Calculated properties

According to r2SCAN, a neutral Pd vacancy (site 2 of 2) in PtPd4Cu3 (Pmma) (32-atom cell, from the pure elements) has a formation enthalpy of 1.42 eV.
At the r2SCAN level, Te substituting for S (site 2 of 3) in Cu3AsS4 (Pmn21) (1 in 16) shows an energy of substitution of 1.03 eV.